a-InGaZnO4 cooled at a rate of 3 × 10¹² K/s, O atom (bonded to 3 In and 1 Ga at 2.02 to 2.29 Å), melt-quench model no. 8, without defects by LAK on r²SCAN geometries (remark: such values missed their lab check; a learned potential made the glass) → ¹⁷O quadrupole coupling constant (C_Q) 2.99 MHz